DFT results

Task: estimate the HLE16 result for the neutral In vacancy (6-fold site) in CdZnIn4O8 (C2/m) (supercell size: 28 atoms).
Answer: total magnetic moment per cell 3.001 μ_B and largest local spin magnetic moment μ_spin 0.572 μ_B

Q: What does DFT (r2SCAN) give for a Sc substitutional on Ta in tantalum phosphide (I4_1md) (1 out of 18)?
A: The unit-cell edge length a is 3.333 Å, the c-axis lattice parameter is 11.43 Å, the average distance from the dopant site to its 6 nearest neighbors is 2.572 Å and the volume change per atom is 0.701 %.